Ba3La3As2PSe3 (Cm) | HSE | Debye temperature ΘD from the average sound velocity 252.2 K
Ag4TiTe4 (I-42m) | GAM | computed band-gap energy 0.9 eV
CuAl7 (Fm-3m), neutral Cu-on-Al antisite (next to 10 Al and 2 Cu), 64-atom cell | r²SCAN | average outward breathing displacement of the defect's nearest neighbours -0.035 Å | largest displacement of a host atom 0.062 Å
V4W (R-3m), (0001) surface plane, film thickness 13.0 Å | optB86b-vdW | work function 4.1 eV